{"formula": "TiPtO4", "sg": "Immm", "xc": "PBEsol", "average volume per atom [Å3/atom]": 10.6}
{"formula": "trigonal O6TaTi2", "sg": "P-31m", "case": "ordered P-31m structure with 67% unlike-atom pairs", "xc": "PBEsol", "remark": "doubtful", "average volume per atom [Å3/atom]": 10.6}
{"formula": "orthorhombic CoSc6Zn5", "sg": "Immm", "xc": "r2SCAN", "average volume per atom [Å3/atom]": 17.9}
{"formula": "rhombohedral Hf2Mn3Ta", "sg": "R-3m", "xc": "MACE-MPA-0 (machine-learned potential)", "average volume per atom [Å3/atom]": 15.8}
{"formula": "Ti4N3SO", "sg": "Cm", "case": "+1.6% biaxial strain in the (001) plane", "xc": "PET-OMat-S (machine-learned potential)", "average volume per atom [Å3/atom]": 12.3}
{"formula": "rhombohedral Be4MgSSe4", "sg": "R3m", "xc": "r2SCAN", "average volume per atom [Å3/atom]": 18.3}
{"formula": "trigonal MgO3Zn2", "sg": "P3m1", "case": "-1.2% [11-20] uniaxial strain", "xc": "rigid-ion Morse (force field)", "average volume per atom [Å3/atom]": 11.7}
{"formula": "monoclinic AsAuSe4", "sg": "C2/c", "xc": "HSE06", "average volume per atom [Å3/atom]": 28.7}
{"formula": "hexagonal Ge3Pt2", "sg": "P63/mmc", "xc": "rSCAN", "average volume per atom [Å3/atom]": 17.8}
{"formula": "tetragonal Cu2HfS4Zn", "sg": "I-4", "xc": "PET-OMat-S (machine-learned potential)", "average volume per atom [Å3/atom]": 20.1}
{"formula": "cubic double perovskite CrO6ReSr2", "xc": "r2SCAN", "remark": "doubtful", "average volume per atom [Å3/atom]": 12.0}
{"formula": "monoclinic C2HfMoN2Ti2", "sg": "C2", "case": "C2-type ordering", "xc": "PBEsol", "average volume per atom [Å3/atom]": 10.3}